First-principles data

We ran LDA on r2SCAN+rVV10 geometries on an unsupported (101) nanosheet comprising 6 cationic layers of t-ZrO2 (P42/nmc) (indexed on a 3.6 × 3.6 × 5.2 Å cell, with 2 H2O taken up on each face, doped with 2 La for Zr and 1 O vacancy per 45 Å² cell, dopants in the outermost cation layer) (remark: the same calculation in r2SCAN+rVV10 missed its lab check; includes a lasting rearrangement of the host) and found that its seg. energy w.r.t. mid-film (negative means favorable) is -0.886 eV per La. We ran r2SCAN+rVV10 on a substrate-free HfO2 film 6 cation layers thick, cut parallel to the (-111) plane of the monoclinic P21/c crystal (2×1 cell, bare, doped with 2 La for Hf and 1 O vacancy per 87 Å² cell, dopants in the outermost cation layer) (remark: this method missed its lab check) and found that its seg. energy w.r.t. mid-film (negative means favorable) is -1.984 eV per La.